Simulation summary

Within linear response in PBEsol, RhInSn in F-43m is found to have an electron-phonon coupling λ of 0.52. Within r²SCAN, TaNbO<sub>3</sub>Cl<sub>4</sub> in P1 is found to have an electronic permittivity of 3.90. Within r2SCAN+rVV10, HfSiTe (hafnium silicon telluride) in P4/nmm is found to have an energy of formation of -0.81 eV per atom. KNaTeS<sub>2</sub> in Cmc2<sub>1</sub> was studied in r2SCAN+rVV10, where its static permittivity equals 13.7. GeBr<sub>2</sub> (germanium dibromide) in Pbcn was studied in optB86b-vdW, where its density equals 4.19 g/cm³. Within r²SCAN, strontium chlorapatite (Sr<sub>5</sub>(PO<sub>4</sub>)<sub>3</sub>Cl) is found to have an electronic permittivity of 2.85. Within r2SCAN+D4, ZrO(SO4) in Cmc21 is found to have an energy of formation of -2.44 eV per atom. KZnP in P6<sub>3</sub>/mmc was studied in r²SCAN, where its electronic permittivity by r2SCAN equals 6.85. NaMn<sub>2</sub>SbSe in I4mm was studied in r2SCAN+rVV10, where its mean electron mass equals 1.17 electron masses. RbNaF2 in P4/nmm was studied in r2SCAN+rVV10, where its net moment equals 0.00 μB per atom. Within HSE06 with spin-orbit coupling, AgPbTeI in P3m1 is found to have an overall share of the conduction edge's spins on one axis in HSE06 of 50 %, an excess of the least direct gap over the band gap with spin-orbit coupling in HSE06 of 0.04 eV and a valley splitting of the valence edge in HSE06 of 0.000 meV. Within r2SCAN+rVV10, KTl<sub>2</sub>Bi in Fm-3m is found to have a share of sunlight that a flat surface absorbs of 45 %, a plasmonic quality −ε1/ε2 at 800 nm of 0.00 and a ratio of the second-greatest to the greatest of the three principal plasma energies of 1.